Calculated properties

A neutral Se vacancy in Y2CuSe (P21/m) (32-atom cell, from the pure elements) was studied in DFT-r2SCAN, where its ΔEf equals 4.60 eV.
Within r2SCAN+SOC, a neutral Y vacancy (next to 3 P and 3 Te) in Y8ZnP3Te4 (R-3m) (32-atom cell) is found to have a density of states N(E) averaged over approximately EF ± 0.4 eV of 0.411 states/eV per atom.
A neutral v_O center (4-fold site) in RuCu2O5 (C2/m) (32 atoms/cell) was studied in DFT-r2SCAN, where its density of states N(E) averaged over approximately EF ± 0.4 eV equals 0.596 states/eV per atom.
Bi3Sb5O14 (P1) was studied in TPSS (remark: doubtful: it includes the strain energy of another functional's geometry), where its enthalpy of formation equals -1.27 eV/atom.
Within DFT-r2SCAN, a neutral v_Ti center (site 2 of 2) in Ta5Ti3C8 (C222) (32 atoms/cell) is found to have a density of states N(E) averaged over approximately EF ± 0.4 eV of 0.237 states/eV per atom.
Within DFT-HSE06, the (100) surface of TaCo2Al5 (I4/mmm) (film 3.9 angstroms in thickness) is found to have a theoretical E_gap of 0.00 eV.
Within DFT-PBEsol, the (100) surface of W5Ag3 (Immm) (film 8.3 angstroms in thickness) is found to have a density of states N(E) averaged over approximately EF ± 0.2 eV of 0.801 states/eV per atom.
A neutral v_W center (site 1 of 2) in W2Ir5Pt (Amm2) (supercell size: 32 atoms, reference: pure elements) was studied in DFT-PBEsol, where its ΔEf equals 2.04 eV.